With r2SCAN meta-GGA, we obtain for MgGaIO6 [P321] a volume per atom of 10.7 Å³ per atom.
Calculations on Mn₄MoN₅ [P6₃/mmc] with r2SCAN meta-GGA yield a volume per atom of 9.5 Å³ per atom.
Calculations on MgBe4Se2S3 [P3m1] with r2SCAN+rVV10 yield a volume per atom of 16.4 Å³ per atom.
Calculations on Bi₂GaZrVO₉ [Cm] with r2SCAN+rVV10 yield a volume per atom of 13.0 Å³ per atom.